DFT results

Q: What does PET-OMat-S (machine-learned potential) give for tetragonal In<sub>2</sub>LiSbS<sub>2</sub> (I-4m2, no. 119)?
A: The arithmetic mean of the Voigt and Reuss shear moduli is 17.60 GPa, the VRH Young's modulus is 45.13 GPa, the C<sub>11</sub> is 75.86 GPa, the C<sub>12</sub> is 15.75 GPa, the C<sub>13</sub> is 26.15 GPa and the C<sub>33</sub> is 36.61 GPa.

Task: estimate the EAM (force field) result for TaPt (P4/nmm) (remark: doubtful: it relaxed to a cell whose proportions differ from the given one's by over 8%).
Answer: arithmetic mean of the Voigt and Reuss shear moduli 44.74 GPa, VRH Young's modulus 124.5 GPa, E − E(P4/mmm) -106.8 meV/atom and ν<sub>VRH</sub> 0.392

Task: estimate the DFT (PBEsol) result for glaserite-type Mo<sub>2</sub>NaK<sub>3</sub>O<sub>8</sub> (P-3m1, no. 164) (remark: doubtful: two programs disagree under PBEsol).
Answer: arithmetic mean of the Voigt and Reuss shear moduli 6.96 GPa, VRH Young's modulus 19.29 GPa, ν<sub>VRH</sub> 0.386, aggregate compressional wave velocity V<sub>P</sub> 3.417 km s⁻¹, isotropic aggregate V<sub>S</sub> 1.472 km s⁻¹ and Θ<sub>D</sub> (elastic) 192.6 K

Q: What does SevenNet-l3i5 (machine-learned potential) give for tetragonal MgCd<sub>2</sub>S<sub>2</sub>Te (I-4m2, no. 119)?
A: The arithmetic mean of the Voigt and Reuss shear moduli is 15.14 GPa, the VRH Young's modulus is 40.89 GPa, the C<sub>11</sub> is 69.12 GPa, the C<sub>12</sub> is 28.68 GPa, the C<sub>13</sub> is 39.58 GPa and the C<sub>33</sub> is 57.73 GPa.

Task: estimate the DFT (PBEsol) result for monoclinic VLiNa<sub>2</sub>S<sub>2</sub>Se<sub>2</sub> (P2, no. 3).
Answer: arithmetic mean of the Voigt and Reuss shear moduli 3.45 GPa, VRH Young's modulus 9.20 GPa, highest zone-center phonon frequency of the computed cell 499.3 cm⁻¹, excess enthalpy over a mechanical mixture of Cmm2 Li<sub>3</sub>VS<sub>2</sub>Se<sub>2</sub> and Cmm2 Na<sub>3</sub>VS<sub>2</sub>Se<sub>2</sub> -4.325 meV/atom and aggregate compressional wave velocity V<sub>P</sub> 2.697 km s⁻¹

Task: estimate the PET-OMAD-S+D3(BJ) (machine-learned potential) result for Zn2Ga2S5 (P-3m1).
Answer: arithmetic mean of the Voigt and Reuss shear moduli 27.21 GPa, VRH Young's modulus 70.05 GPa, C<sub>11</sub> 121.6 GPa, C<sub>12</sub> 49.75 GPa, C<sub>13</sub> 24.08 GPa and C<sub>33</sub> 76.85 GPa

Task: estimate the DFT (PBEsol) result for BeS (P42/mnm).
Answer: arithmetic mean of the Voigt and Reuss shear moduli 45.36 GPa, VRH Young's modulus 116.3 GPa, C<sub>11</sub> 130.1 GPa, C<sub>12</sub> 68.55 GPa and C<sub>13</sub> 54.11 GPa

Q: What does PET-OMAD-S (machine-learned potential) give for tetragonal AlNi<sub>2</sub>Mo (P4/mmm, no. 123)?
A: The arithmetic mean of the Voigt and Reuss shear moduli is 88.97 GPa, the VRH Young's modulus is 233.0 GPa, the C<sub>11</sub> is 306.2 GPa, the C<sub>12</sub> is 144.1 GPa, the C<sub>13</sub> is 170.1 GPa and the C<sub>33</sub> is 256.7 GPa.

Task: estimate the PET-MAD-S 1.6+D3(BJ) (machine-learned potential) result for monoclinic Po<sub>3</sub>TeCl<sub>4</sub> (Cm, no. 8).
Answer: arithmetic mean of the Voigt and Reuss shear moduli 10.20 GPa, VRH Young's modulus 25.65 GPa, highest zone-center phonon frequency of the computed cell 267.4 cm⁻¹ and ν<sub>VRH</sub> 0.257

Task: estimate the PET-MAD-S 1.6 (machine-learned potential) result for monoclinic Sn<sub>2</sub>GeSi (Cm, no. 8).
Answer: arithmetic mean of the Voigt and Reuss shear moduli 25.43 GPa, VRH Young's modulus 66.53 GPa, ν<sub>VRH</sub> 0.308, aggregate compressional wave velocity V<sub>P</sub> 3.850 km s⁻¹, isotropic aggregate V<sub>S</sub> 2.027 km s⁻¹ and Θ<sub>D</sub> (elastic) 238.4 K

Task: estimate the MACE-MPA-0 (machine-learned potential) result for rhombohedral Al<sub>5</sub>AsSb<sub>4</sub> (R3m, no. 160).
Answer: arithmetic mean of the Voigt and Reuss shear moduli 25.69 GPa, VRH Young's modulus 66.75 GPa, C<sub>11</sub> 93.53 GPa, C<sub>12</sub> 37.37 GPa, C<sub>13</sub> 33.81 GPa and C<sub>33</sub> 101.9 GPa

Q: What does DFT (r2SCAN) give for orthorhombic InSc<sub>2</sub>N<sub>3</sub> (Pmmm, no. 47)?
A: The arithmetic mean of the Voigt and Reuss shear moduli is 135.8 GPa, the VRH Young's modulus is 333.0 GPa, the ν<sub>VRH</sub> is 0.226, the aggregate compressional wave velocity V<sub>P</sub> is 8.175 km s⁻¹ and the isotropic aggregate V<sub>S</sub> is 4.864 km s⁻¹.

Q: What does HSE06+D3(BJ) give for VHgBr4 (C2/m) (remark: not the ground state)?
A: The arithmetic mean of the Voigt and Reuss shear moduli is 10.85 GPa, the VRH Young's modulus is 28.60 GPa, the highest spin moment of any atom is 2.691 μ_B and the ν<sub>VRH</sub> is 0.318.

Q: What does MACE-MPA-0 (machine-learned potential) give for rhombohedral Cu<sub>4</sub>CaP<sub>2</sub> (R-3m, no. 166)?
A: The arithmetic mean of the Voigt and Reuss shear moduli is 36.68 GPa, the VRH Young's modulus is 97.89 GPa, the C<sub>11</sub> is 178.8 GPa, the C<sub>12</sub> is 91.72 GPa, the C<sub>13</sub> is 46.53 GPa and the C<sub>33</sub> is 166.4 GPa.

Task: estimate the PET-MAD-S 1.6 (machine-learned potential) result for rhombohedral Hf<sub>2</sub>Pt<sub>2</sub>GeSn (R3m, no. 160).
Answer: arithmetic mean of the Voigt and Reuss shear moduli 54.09 GPa, VRH Young's modulus 143.9 GPa, C<sub>11</sub> 219.9 GPa, C<sub>12</sub> 104.7 GPa, C<sub>13</sub> 97.84 GPa and C<sub>33</sub> 231.4 GPa

Q: What does SevenNet-l3i5 (machine-learned potential) give for trigonal Ga<sub>3</sub>InSb<sub>2</sub> (P-3m1, no. 164)?
A: The arithmetic mean of the Voigt and Reuss shear moduli is 2.33 GPa, the VRH Young's modulus is 6.83 GPa, the highest zone-center phonon frequency of the computed cell is 82.81 cm⁻¹, the ν<sub>VRH</sub> is 0.469, the aggregate compressional wave velocity V<sub>P</sub> is 2.493 km s⁻¹ and the isotropic aggregate V<sub>S</sub> is 0.606 km s⁻¹.

Task: estimate the MACE-MPA-0 (machine-learned potential) result for NiPd2Pt3Sb6 (R-3).
Answer: arithmetic mean of the Voigt and Reuss shear moduli 33.82 GPa, VRH Young's modulus 92.08 GPa, highest zone-center phonon frequency of the computed cell 194.6 cm⁻¹, excess enthalpy over a mechanical mixture of P-3m1 NiPtSb<sub>2</sub> and P-3m1 PdPtSb<sub>2</sub> 6.964 meV/atom, ν<sub>VRH</sub> 0.361 and aggregate compressional wave velocity V<sub>P</sub> 3.836 km s⁻¹

Q: What does PET-OMat-S (machine-learned potential) give for cubic GaAuYCd (F-43m, no. 216)?
A: The arithmetic mean of the Voigt and Reuss shear moduli is 17.33 GPa, the VRH Young's modulus is 48.17 GPa, the C<sub>11</sub> is 83.54 GPa, the C<sub>12</sub> is 67.55 GPa, the C<sub>44</sub> is 28.90 GPa and the ν<sub>VRH</sub> is 0.390.

Q: What does SevenNet-0 (machine-learned potential) give for Mg2CdAu3Zn2 (Immm)?
A: The arithmetic mean of the Voigt and Reuss shear moduli is 12.67 GPa, the VRH Young's modulus is 35.86 GPa, the ν<sub>VRH</sub> is 0.415, the aggregate compressional wave velocity V<sub>P</sub> is 2.918 km s⁻¹, the isotropic aggregate V<sub>S</sub> is 1.110 km s⁻¹ and the Θ<sub>D</sub> (elastic) is 143.5 K.

Task: estimate the SevenNet-l3i5+D3(BJ) (machine-learned potential) result for SrSiSO6 (P312).
Answer: arithmetic mean of the Voigt and Reuss shear moduli 70.97 GPa, VRH Young's modulus 181.4 GPa, C<sub>11</sub> 309.0 GPa, C<sub>12</sub> 108.0 GPa, C<sub>13</sub> 55.37 GPa and C<sub>33</sub> 207.2 GPa

Task: estimate the SevenNet-0 (machine-learned potential) result for trigonal PbAgRbF<sub>6</sub> (P312, no. 149).
Answer: arithmetic mean of the Voigt and Reuss shear moduli 5.65 GPa, VRH Young's modulus 15.19 GPa, C<sub>11</sub> 34.65 GPa, C<sub>12</sub> 23.96 GPa, C<sub>13</sub> 12.71 GPa and C<sub>33</sub> 12.55 GPa

Q: What does DFT (PBEsol) give for orthorhombic Al<sub>2</sub>Ga<sub>2</sub>Sb<sub>3</sub>As (Pmm2, no. 25)?
A: The arithmetic mean of the Voigt and Reuss shear moduli is 31.12 GPa, the VRH Young's modulus is 78.82 GPa, the ν<sub>VRH</sub> is 0.267, the Vickers hardness (empirical model) is 4.699 GPa and the aggregate compressional wave velocity V<sub>P</sub> is 4.510 km s⁻¹.

Q: What does MACE-MPA-0 (machine-learned potential) give for trigonal Al<sub>2</sub>InScO<sub>6</sub> (P-3m1, no. 164)?
A: The arithmetic mean of the Voigt and Reuss shear moduli is 94.66 GPa, the VRH Young's modulus is 242.9 GPa, the C<sub>11</sub> is 289.8 GPa, the C<sub>12</sub> is 137.9 GPa, the C<sub>13</sub> is 131.6 GPa and the C<sub>33</sub> is 299.5 GPa.

Q: What does PET-OMat-S (machine-learned potential) give for YAu3P (P4mm)?
A: The arithmetic mean of the Voigt and Reuss shear moduli is 12.82 GPa, the VRH Young's modulus is 36.60 GPa, the C<sub>11</sub> is 121.7 GPa, the C<sub>12</sub> is 108.2 GPa, the C<sub>13</sub> is 79.48 GPa and the C<sub>33</sub> is 75.30 GPa.

Q: What does PET-OMat-S (machine-learned potential) give for monoclinic Ga<sub>2</sub>Al<sub>3</sub>NPAs<sub>3</sub> (Cm, no. 8)?
A: The arithmetic mean of the Voigt and Reuss shear moduli is 46.71 GPa, the VRH Young's modulus is 116.4 GPa, the highest zone-center phonon frequency of the computed cell is 625.6 cm⁻¹, the excess enthalpy over a mechanical mixture of Cm Ga<sub>5</sub>NPAs<sub>3</sub> and Cm Al<sub>5</sub>NPAs<sub>3</sub> is 40.21 meV/atom, the ν<sub>VRH</sub> is 0.246 and the Vickers hardness (empirical model) is 7.054 GPa.

Task: estimate the MACE-MPA-0 (machine-learned potential) result for tetragonal NbAgKRbO<sub>4</sub> (I-4, no. 82).
Answer: arithmetic mean of the Voigt and Reuss shear moduli 10.76 GPa, VRH Young's modulus 29.45 GPa, C<sub>11</sub> 51.29 GPa, C<sub>12</sub> 27.18 GPa, C<sub>13</sub> 33.22 GPa and C<sub>33</sub> 46.18 GPa

Q: What does PET-OMat-S (machine-learned potential) give for rhombohedral MoW<sub>4</sub>Ta<sub>2</sub> (R-3m, no. 166)?
A: The arithmetic mean of the Voigt and Reuss shear moduli is 106.0 GPa, the VRH Young's modulus is 280.0 GPa, the C<sub>11</sub> is 398.9 GPa, the C<sub>12</sub> is 190.1 GPa, the C<sub>13</sub> is 196.3 GPa and the C<sub>33</sub> is 383.3 GPa.

Task: estimate the DFT (PBEsol) result for Pb3SiO8 (Cmmm).
Answer: arithmetic mean of the Voigt and Reuss shear moduli 42.45 GPa, VRH Young's modulus 116.8 GPa, ν<sub>VRH</sub> 0.375, aggregate compressional wave velocity V<sub>P</sub> 4.944 km s⁻¹, isotropic aggregate V<sub>S</sub> 2.209 km s⁻¹ and Θ<sub>D</sub> (elastic) 320.8 K

Task: estimate the PET-OMat-S (machine-learned potential) result for rhombohedral Zn<sub>2</sub>BeCdS<sub>4</sub> (R3m, no. 160).
Answer: arithmetic mean of the Voigt and Reuss shear moduli 29.12 GPa, VRH Young's modulus 76.26 GPa, C<sub>11</sub> 104.3 GPa, C<sub>12</sub> 43.90 GPa, C<sub>13</sub> 41.36 GPa and C<sub>33</sub> 142.7 GPa

Task: estimate the PET-MAD-S 1.6+D3(BJ) (machine-learned potential) result for trigonal AlPSiS (P3m1, no. 156).
Answer: arithmetic mean of the Voigt and Reuss shear moduli 22.60 GPa, VRH Young's modulus 56.23 GPa, C<sub>11</sub> 148.4 GPa, C<sub>12</sub> 37.96 GPa, C<sub>13</sub> 16.09 GPa and C<sub>33</sub> 22.64 GPa

Task: estimate the PET-OMAD-S (machine-learned potential) result for orthorhombic AgRh<sub>2</sub>Ca<sub>2</sub> (Immm, no. 71).
Answer: arithmetic mean of the Voigt and Reuss shear moduli 31.56 GPa, VRH Young's modulus 84.03 GPa, ν<sub>VRH</sub> 0.331, aggregate compressional wave velocity V<sub>P</sub> 4.430 km s⁻¹, isotropic aggregate V<sub>S</sub> 2.224 km s⁻¹ and Θ<sub>D</sub> (elastic) 271.3 K

Q: What does MACE-MPA-0 (machine-learned potential) give for Si4GeSn3 (Amm2)?
A: The arithmetic mean of the Voigt and Reuss shear moduli is 22.36 GPa, the VRH Young's modulus is 59.80 GPa, the ν<sub>VRH</sub> is 0.337, the Vickers hardness (empirical model) is 3.377 GPa, the aggregate compressional wave velocity V<sub>P</sub> is 4.585 km s⁻¹ and the isotropic aggregate V<sub>S</sub> is 2.272 km s⁻¹.